DFT results

FrAs4O6Br (space group P6/mmm, No. 191) by r²SCAN+rVV10 -> mean Bader basin volume (Fr) 39.8 Å³, mean Bader basin volume (As) 15.7 Å³, mean Bader basin volume (O) 15.4 Å³, mean Bader basin volume (Br) 36.2 Å³
Sn2Ga3AuCa3 (space group P-62m, No. 189) by r2SCAN -> mean Bader basin volume (Ca) 14.3 Å³, mean Bader basin volume (Au) 28.7 Å³, mean Bader basin volume (Ga) 21.8 Å³, mean Bader basin volume (Sn) 36.0 Å³